First-principles data

We ran HSE06 on r²SCAN geometries on an extra Li atom in porous OSG (SiCOH) with CH3:Si = 2:3 (net charge +1, mean of the cells) (remark: not checked against measurements; the glass is a bond-switching model) and found that its ΔE‡ for 10 Å migration from the lowest-energy site is 0.68 eV.

We ran r²SCAN+rVV10 on r²SCAN geometries on an extra Mg atom in amorphous Ta2O5 (charge +2, mean over cells) (remark: not checked against measurements; a learned potential made the glass) and found that its ΔE‡ for 10 Å migration from the lowest-energy site is 1.73 eV.

When interstitial Al in amorphous MgAl₂O₄ (net charge 0, mean of the cells) is calculated with PBEsol on r²SCAN geometries (remark: not checked against measurements; a learned potential made the glass; charge or spin leaves the guest in some cells), the ΔE‡ for 10 Å migration from the lowest-energy site is 1.84 eV.

When interstitial Cu in amorphous SrTiO₃ (net charge +2, mean of the cells) is calculated with PBEsol on r²SCAN geometries (remark: not checked against measurements; a learned potential made the glass), the ΔE‡ for 10 Å migration from the lowest-energy site is 1.76 eV.

We ran HSE06 on r²SCAN geometries on interstitial Li in amorphous Si₄O₅N₂ (net charge 0, mean of the cells) (remark: not checked against measurements; a learned potential made the glass; charge or spin leaves the guest in some cells) and found that its ΔE‡ for 10 Å migration from the lowest-energy site is 1.25 eV.

We ran PBEsol on r²SCAN geometries on an extra Ba atom in organosilicate glass (SiCOH) with one methyl group to each Si (net charge +2, mean of the cells) (remark: not checked against measurements; the glass is a bond-switching model; a saddle is unconfirmed) and found that its ΔE‡ for 10 Å migration from the lowest-energy site is 1.34 eV.

When copper interstitial in amorphous SiOCN with 11% hydrogen (net charge +1, mean of the cells) is calculated with r²SCAN+rVV10 on r²SCAN geometries (remark: not checked against measurements; the glass is a bond-switching model), the ΔE‡ for 10 Å migration from the lowest-energy site is 1.28 eV.

When interstitial Mo in amorphous Ta₂O₅ (net charge 0, mean of the cells) is calculated with r²SCAN+rVV10 on r²SCAN geometries (remark: not checked against measurements; a learned potential made the glass; charge or spin leaves the guest in some cells; a saddle is unconfirmed; an electronic state is unsure), the ΔE‡ for 10 Å migration from the lowest-energy site is 2.09 eV.

When an extra Ru atom in borosilicate glass with four B to 15 Si (charge +1, mean over cells) is calculated with r²SCAN+rVV10 on r²SCAN geometries (remark: not checked against measurements; the glass is a bond-switching model), the ΔE‡ for 10 Å migration from the lowest-energy site is 0.47 eV.

When an extra Rh atom in fluorosilicate glass (SiOF) with 7% F (charge 0, mean over cells) is calculated with DD-PBE0 on r²SCAN geometries (remark: not checked against measurements; the glass is a bond-switching model), the ΔE‡ for 10 Å migration from the lowest-energy site is 0.66 eV.

When an extra Li atom in densified amorphous SiO₂ (net charge 0, mean of the cells) is calculated with DFT-r2SCAN (remark: not checked against measurements; the glass is a bond-switching model; charge or spin leaves the guest in some cells), the ΔE‡ for 10 Å migration from the lowest-energy site is 0.90 eV.

When Co interstitial in hydrogenated amorphous silicon nitride (a-SiN:H, 20 at.% H) (net charge 0, mean of the cells) is calculated with PBEsol on r²SCAN geometries (remark: not checked against measurements; the glass is a bond-switching model; an electronic state is unsure), the ΔE‡ for 10 Å migration from the lowest-energy site is 2.27 eV.

When Ga interstitial in hydrogenated amorphous silicon nitride (a-SiN:H, 20 at.% H) (net charge +1, mean of the cells) is calculated with HSE06 on r²SCAN geometries (remark: not checked against measurements; the glass is a bond-switching model; a lower path may be missing; the guest binds to a flaw of the glass in some cells), the ΔE‡ for 10 Å migration from the lowest-energy site is 2.21 eV.

We ran DD-PBE0 on r²SCAN geometries on interstitial Sn in amorphous SiO₂ (net charge +1, mean of the cells) (remark: the same calculation in r2SCAN missed its lab check; a learned potential made the glass) and found that its ΔE‡ for 10 Å migration from the lowest-energy site is 0.79 eV.

When sodium interstitial in amorphous SiBCN with 8% hydrogen (net charge +1, mean of the cells) is calculated with PBEsol on r²SCAN geometries (remark: not checked against measurements; the glass is a bond-switching model; the guest binds to a flaw of the glass in some cells), the ΔE‡ for 10 Å migration from the lowest-energy site is 0.97 eV.

We ran DD-PBE0 on r²SCAN geometries on an extra Mo atom in amorphous silicon oxycarbide with 9% C and no H (charge 0, mean over cells) (remark: not checked against measurements; the glass is a bond-switching model) and found that its ΔE‡ for 10 Å migration from the lowest-energy site is 3.29 eV.